BrHfI5Tl2 in I4mm, tetragonal; r2SCAN+rVV10; convex hull distance ΔE_hull: 44 meV/atom; cohesion energy: 3.20 eV atom⁻¹; density: 6.18 g/cm3; energy of formation including the spin-orbit interaction: -0.907 eV atom⁻¹
Ga3Ru3Sc2 in Pmmm, orthorhombic; r²SCAN; ε′(633 nm): 1.3; imaginary permittivity ε″ at 633 nm: 22